Simulation summary

crystal; system; functional; remark; result
MoN(CO)2* → MoN(CO)* + CO* on the Mo/N-terminated β-Mo2N(001) surface; -; RPBE//rev-vdW-DF2; "the barrier may be far too high, as the path may not begin at the reactant's lowest pose; the saddle is mainly another motion than the bond's breaking"; forward barrier Ea,fwd, referenced to the adsorbed reactant 0.96 eV
anatase TiO2 with 2 Ti replaced by Zr in a supercell of 8 formula units; one SQS realization, zero-stress geometry, s.g. P-1, axes in the parent anatase setting with a ≤ b; DFT (PBEsol); not checked against measurements; "length of lattice vector a 3.823 Å; unit-cell edge length b 3.825 Å; unit-cell edge length c 9.876 Å; V/Z 36.10 Å³; maximum angular distortion of the unit cell from 90° 0.2 °"
amorphous In-Ga-Zn oxide (In:Ga:Zn = 1:1:2); "In atom (neighbours O at 2.12, 2.14, 2.22, 2.28 and 2.32 Å; nearest metal Zn at 2.93 Å; 2.12 Å from the defect) with the most spin in its sphere at an O vacancy (charge +1; the missing O was bonded to 2 In and 2 Zn; nearest metals Zn at 2.0 Å, In at 2.1 Å, In at 2.3 Å, Zn at 2.5 Å and In at 3.2 Å)"; r2SCAN meta-GGA; "not checked against measurements; a learned potential made the glass; this method's Ga and In couplings were 30 to 70% too small in two measured radicals; the isotropic part lacks core polarization; this form is never the stable one in HSE06"; "isotropic hyperfine interaction with the indium-115 nucleus 1697 MHz; ¹¹⁵In A-tensor principal value (smallest by absolute value) 1654 MHz; principal ¹¹⁵In hyperfine coupling constant of intermediate magnitude 1655 MHz; largest-magnitude eigenvalue of the In-115 hyperfine matrix 1781 MHz"
MoCl5 adsorbed on bare Si(100), with buckled dimers (p(2×2)); coverage 0.85 per nm², reacted: split into MoCl3 (on Si) and 2 × Cl (on Si), 2 Mo-Cl bonds opened; HSE06-D3//r2SCAN+rVV10; "the same calculation in r2SCAN+rVV10 missed its lab check; other products may be lower"; reactive adsorption energy from the gas (negative if exothermic) -5.95 eV